Computed values

bilayer of HfSSe (Se-Hf-S from the bottom) on HfSSe (S-Hf-Se from the bottom) in AbC AcB stacking, sites labeled bottom to top, uppercase for anions and lowercase for cations by r2SCAN+rVV10 (remark: not checked against measurements) => VB edge position at Γ relative to E_vac on the upper side -6.042 eV, share of the VBM partial charge density in layer 1 from the bottom 76 %, share of the VBM partial charge density in layer 2 from the bottom 24 %, E_CBM(M) − E_vac (top side) -4.968 eV, layer-projected weight of the conduction band minimum (CBM) on layer 1 from the bottom 1 %, layer-projected weight of the conduction band minimum (CBM) on layer 2 from the bottom 99 %
c-BN, substitutional carbon impurity at the nitrogen site neighboring a substitutional carbon impurity at the boron site (C_N–C_B), lowest-energy configuration for each charge state by DD-r2SCAN (remark: not checked against measurements) => (1+/0) charge transition level above the VBM 0.45 eV, pressure coefficient of ε(+1/0) − EV -3 meV/GPa, pressure coefficient of EC − ε(+1/0) 7 meV/GPa